Calculated properties

isolated Cu atom adsorbed at the B-type ledge of Au(111) (triangular microfacet geometry) / transition-state theory on r2SCAN+rVV10 (remark: this method missed its lab check on barriers; only a scale, as the barrier is under 3 kT) / rate per path of hopping on the terrace (250 °C) 2.5e+11 s⁻¹ / rate per path of hopping on the terrace (400 °C) 4.2e+11 s⁻¹
electron-impact ion-pair formation from gas-phase GaH(NH₂)₂ yielding GaH(NH₂)⁺ and NH₂⁻ / CCSD(T)//ωB97X-D3(BJ) (remark: not checked against measurements) / thermochemical threshold energy at 0 K 10.03 eV
bare TiN(100) compared with a-Si₃N₄ terminated by 4.3 NH₂ and 4.3 NH groups per nm², initial uptake of RuO4 after the inhibitor pyridine (100 Pa; a layer with a one-molecule gap in each cell wherever it stays), precursor at 10 Pa / transition-state theory on r2SCAN+rVV10 (no better than guessing on published processes) (remark: this method missed its lab check on sticking probabilities; first steps on ideal surfaces, not a film's selectivity; one patch of a glass that a learned potential made; the limits are for a further step that takes 1 s or no time; the slab has a lower form; this approach missed its lab check on selectivity; uptake on TiN(100) may be too high) / lower limit of log10 of the uptake rate on TiN(100) over that on Si3N4 (150 °C) 7.5 / lower limit of log10 of the uptake rate on TiN(100) over that on Si3N4 (250 °C) 6.9 / lower limit of log10 of the uptake rate on TiN(100) over that on Si3N4 (350 °C) 6.4 / upper limit of log10 of the uptake rate on TiN(100) over that on Si3N4 (150 °C) 10.4 / upper limit of log10 of the uptake rate on TiN(100) over that on Si3N4 (250 °C) 9.2 / upper limit of log10 of the uptake rate on TiN(100) over that on Si3N4 (350 °C) 8.4
Ni(CO)₄* dissociation to Ni(CO)₃* + CO* on Ni-precovered NiAl(110) (Al/Ni termination, 22.4 Ni adatoms nm⁻²), 0.94 nm² cell / RPBE//rev-vdW-DF2 (remark: the surface itself rearranges; an adsorbed state may be short-lived; it may split as it lands) / activation barrier from the adsorbed reactant 0.70 eV
reaction Ga(PH₃)(g) → Ga(g) + PH₃(g) / CCSD(T)//ωB97X-D3(BJ) (remark: not checked against measurements) / bond dissociation energy at 0 K 0.16 eV
amorphous ternary oxide containing gallium and zinc in a mole ratio of 1 to 5, Zn atom (neighbours O at 1.99, 2.04, 2.09, 2.11 and 2.15 Å; nearest metal Zn at 3.01 Å; 3.95 Å from the defect) at interstitial H (charge 0; as H on metal; nearest metals Zn at 1.8 Å, Zn at 1.8 Å, Zn at 2.6 Å, Zn at 2.7 Å and Zn at 3.1 Å) / HSE06 on r2SCAN geometries (remark: a learned potential made the glass; the structure isn't a minimum in HSE06; the isotropic part lacks core polarization; this form is never the stable one in HSE06) / isotropic ⁶⁷Zn hyperfine coupling -8.9 MHz / principal ⁶⁷Zn hyperfine value (smallest in size) -7.5 MHz / principal ⁶⁷Zn hyperfine value (middle in size) -8.8 MHz / principal ⁶⁷Zn hyperfine value (largest in size) -10.2 MHz
gaseous Ni(OH)(Me-amd)⁺, quartet, cation of: (N,N'-dimethylacetamidinato)(hydroxo)nickel / r2SCAN-D4//ωB97X-D3(BJ) (remark: the doublet is spin-contaminated, so the true gap may differ much; a ground state's spin is unsure) / electronic energy of the doublet relative to the quartet 0.16 eV
Si dangling bond (backed by two Si and one O) with B in place of the Si near the interface of Al2O3 on Si(001), 0.6 Å into the Si from interface 2, the lower (001) face of Si against Al2O3 / HISS (remark: one site in one model; one charge is only metastable; the same calculation in HSE06 missed its lab check) / transition level above valence band of Si (0/-1) 1.81 eV / transition level above valence band of Si (-1/-2) 2.23 eV
GaN with 16.7% cation-site Lu doping in the layered-hexagonal (h-BN-type) phase, layers held planar, stress-free, one quasi-random Ga40Lu8N48 cell / LDA (remark: not checked against measurements) / energy relative to the wurtzite phase 340.4 meV per formula unit
Hf₀.₅Zr₀.₅O₂ in the tetragonal P42/nmc phase with 12.5% aluminum and 6.25% tungsten substitution on the cation sublattice, stress-free, one quasi-random Hf13Zr13Al4W2O64 cell / r2SCAN+rVV10 (remark: the tetragonal cell is distorted, and is tetragonal only on average) / density 7.879 g/cm³ / effective polar phonon frequency 260 cm-1
adsorbed AlCl₂I on Al/Rh-terminated RhAl(110) / RPBE//rev-vdW-DF2 (remark: the same calculation in rev-vdW-DF2 missed its lab check; a pose with a barely broken bond is lower; some starts fell apart, so it may be short-lived) / adsorption energy (negative if bound) -1.26 eV / formation energy (against Al(s), HCl(g), HI(g) and H2(g)) -4.07 eV
RuAl [Pm-3m], free-standing 1.12 nm thick (111) film, 13 atomic layers, both faces Al-terminated, 300 K, current along [1-21] / r²SCAN (remark: not checked against measurements) / ballistic conductance per width (Fermi level shifted by -0.2 eV) 12.3 G₀/nm / ballistic conductance per width (Fermi level shifted by -0.1 eV) 11.2 G₀/nm / ballistic conductance per width (Fermi level shifted by +0.1 eV) 9.37 G₀/nm / ballistic conductance per width (Fermi level shifted by +0.2 eV) 7.43 G₀/nm
bixbyite indium sesquioxide [Ia3̄, no. 206], Hf_{In} defect, charge +1, on the In site with 6 O at 2.13 to 2.23 Å, atom: O with 1 Hf at 2.08 Å and 3 In at 2.19 to 2.30 Å, 2.1 Å from the defect / r2SCAN ΔSCF (remark: such values missed their lab check) / core-level O 1s binding-energy shift (relative to the perfect crystal) 0.62 eV / initial-state part of the O 1s shift (relative to the perfect crystal) 0.52 eV / final-state (screening) part of the O 1s shift (relative to the perfect crystal) 0.10 eV
tetraberyllium boride [P4/nmm, no. 129], r2SCAN structure / GGA-PBEsol / mean Fermi velocity 11.6 ×10⁵ m/s
HfCp(NMe2)3 adsorbed on α-cristobalite SiO2(101) with 2.4 OSiMe3 and 2.4 OH per nm², coverage 0.61 per nm², intact / r2SCAN+rVV10 (remark: distant slab atoms move, so it may depend on the cell's size; one of several forms of this termination) / shortest nonbonded distance from adsorbate Hf to surface H 3.50 Å / largest change in Hf-C bond length on adsorption -0.059 Å / largest change in Hf-N bond length on adsorption 0.025 Å
amorphous form of InGaZnO₄, O atom (bonded to 3 In and 1 Ga; 3.33 Å from the defect) at an O vacancy (charge 0; the missing O was bonded to 1 In, 2 Ga and 1 Zn; nearest metals In at 1.6 Å, Zn at 2.0 Å, Ga at 2.3 Å, Ga at 2.5 Å and Ga at 2.8 Å) / r²SCAN (remark: not checked against measurements; a learned potential made the glass; with the core hole its sign may differ) / initial-state O 1s binding-energy shift (relative to its element's mean in the defect-free film) -0.15 eV / initial-state O 1s binding-energy shift (relative to the same atom without the defect) 0.02 eV
SiN* + * → N* + Si* on Ir(111), with * a surface site / RPBE//rev-vdW-DF2 (remark: not checked against measurements) / reaction energy (each species adsorbed separately) -0.61 eV
zirconium-doped wurtzite Al₀.₇₅Sc₀.₂₅N (6.25% of the cation sites) with 2.08% compensating cation vacancies, stress-free, one quasi-random Al32Sc12Zr3N48 cell, single domain / LDA (remark: not checked against measurements) / piezoelectric constant e33 3.00 C/m² / piezoelectric constant e31 -0.75 C/m² / piezoelectric constant e15 -0.24 C/m² / piezoelectric constant e31,f of a clamped film -2.75 C/m²
amorphous TiO₂ surface bearing 4.1 OH groups per nm², reaction MoCl5 → MoCl4* + Cl* at a full inhibitor layer of (dimethylamino)trimethylsilane (bound by SiMe3(NMe2) + H* → SiC3H9* + C2H7N; 3.4 per nm²), 1.46 nm² cell / optB88-vdW//r2SCAN+rVV10 (remark: not checked against measurements; from a constrained structure, not a true saddle; one patch of a glass that a learned potential made; the top may be a constrained point on the way into the layer) / transition-state energy (relative to the separated reactants) -0.08 eV / shift of the transition-state energy by the inhibitor (inhibited less uninhibited surface, each at its best site) 1.22 eV
Ru(0001), with a quarter layer of O in hcp hollows (2×2), F atom (bonded to Mo, and to Ru of the surface; one of 3 alike) of intact adsorbed MoF6, coverage 0.99 per nm² / PBEsol ΔSCF on r2SCAN+rVV10 geometries (remark: not checked against measurements; partly dissociated, with a bond stretched by over 18%) / core-level F 1s binding-energy shift (relative to F bonded to Mo in gaseous MoF6, after adding the adsorbate-free surface's work function) -4.24 eV
electron-impact dissociative attachment of SiFClBr gas forming SiFCl and Br⁻ / ωB97M-V//ωB97X-D3(BJ) (remark: not checked against measurements) / thermochemical threshold energy at 0 K -1.40 eV
bare Mo(110), reaction BuSH → C4H9S* + H* (BuSH = butanethiol), 1.12 nm² cell / r2SCAN+rVV10 / S-H distance at the transition state (a bond that the reaction breaks) 1.41 Å / lower bound on the transition state's imaginary frequency 69 cm-1
single Rh adatom on the Si-terminated (111) surface of B20-RhSi, ideal cut, lowest-energy termination / RPBE + transition-state theory with r2SCAN vibrations (remark: the same calculation in r2SCAN missed its lab check on pure metals' adatoms; this ideal face wouldn't be stable in equilibrium) / log10 of the defect's own diffusion coefficient in cm²/s at 300 °C -17.2
gas-phase ion-pair formation e⁻ + TaCl5(NCMe) → TaCl5⁻ + MeCN⁺ + e⁻, NCMe: acetonitrile / B2GP-PLYP-D3(BJ)//ωB97X-D3(BJ) (remark: not checked against measurements) / thermochemical threshold energy at 0 K 10.54 eV